{"compound": "Al3InSc2N6", "space_group": "P-3m1", "system": "biaxially strained by +1.6% in the (0001) plane, cell otherwise fixed", "method": "SCAN0", "calculated lowest direct bandgap [eV]": 4.367, "strain energy [meV per atom]": 9.511, "mean in-plane stress (negative in compression) [GPa]": 9.817}
{"compound": "InAl2Pt9", "space_group": "P-3m1", "method": "r2SCAN", "average volume per atom [Å³/atom]": 15.2}
{"compound": "CdAg2GeS2Te2", "space_group": "Fmm2", "method": "optB88-vdW", "density of states within about 0.2 eV of the Fermi energy [states/eV per atom]": 0.079}
{"compound": "RuW2N", "space_group": "P-6m2", "method": "LDA", "average volume per atom [Å³/atom]": 12.2}
{"compound": "YRh3Ga2", "space_group": "P6/mmm", "method": "PBEsol", "average volume per atom [Å³/atom]": 16.6}
{"compound": "LiSb3O4Cl2", "space_group": "Amm2", "system": "+1% biaxial strain parallel to (100)", "method": "PBEsol", "softest optical mode frequency at q = 0 (negative if unstable) [cm^-1]": 79.22}
{"compound": "chromium tetraboride", "space_group": "Immm", "system": "biaxially strained by +1.6% in the (001) plane, cell otherwise fixed", "method": "PBEsol", "calculated electronic band gap [eV]": 0.00}
{"compound": "Zn2HgCdTe4", "space_group": "I-4", "method": "LDA", "remark": "without LO-TO splitting", "highest Γ-point phonon frequency [cm^-1]": 193}